DFT results

formula; space group; theory; calculated band gap [eV]
rhombohedral Sb10 Se3; R-3m; HSE; 0.00